{"formula": "Zn6S2TeSe3", "sg": "P1", "case": "+0.75% strain applied along the [001] axis", "xc": "MACE-MPA-0 (machine-learned potential)", "E(ε) − E(0) [meV/atom]": 0.290, "uniaxial tensile stress (negative in compression) [GPa]": 0.536}
{"formula": "half-Heusler NbFeBi", "xc": "revTPSS", "me* [m0]": 0.34}
{"formula": "Na2BeGeSe3S", "sg": "P1", "case": "+1.5% biaxial strain in the (001) plane, other dimensions held", "xc": "PBEsol", "static εr": 11.2}
{"formula": "NiCoS2", "sg": "P-4m2", "xc": "LAK", "remark": "not the ground state", "density of states within about 0.2 eV of the Fermi energy [states/eV per atom]": 0.629, "mean carrier speed at the Fermi energy [10⁵ m/s]": 3.273, "spin polarization near the Fermi level [%]": 51.32, "maximum local spin moment [μB]": 1.947}
{"formula": "MoAl2", "sg": "Cmmm", "xc": "r2SCAN", "density of states within about 0.2 eV of the Fermi energy [states/eV per atom]": 0.679}
{"formula": "Bi4P2S3", "sg": "P-3m1", "xc": "r2SCAN+D3(BJ)", "remark": "doubtful", "reciprocal of the direction-averaged inverse hole effective mass [m0]": 0.283}
{"formula": "Ga2Al2P3Sb", "sg": "P3m1", "xc": "HSE06", "bulk elastic modulus [GPa]": 78}
{"formula": "NiCu2Al3", "sg": "P-3m1", "xc": "PBEsol", "elastic constant C33 [GPa]": 300.5, "elastic constant C44 [GPa]": 56.46, "Drude plasma energy ħω_p averaged over directions [eV]": 6.577, "Drude ħω_p (ab-plane component) [eV]": 6.708, "ħω_p,c [eV]": 6.305, "orientation-averaged ρλ product [10⁻¹⁶ Ω m²]": 12.14}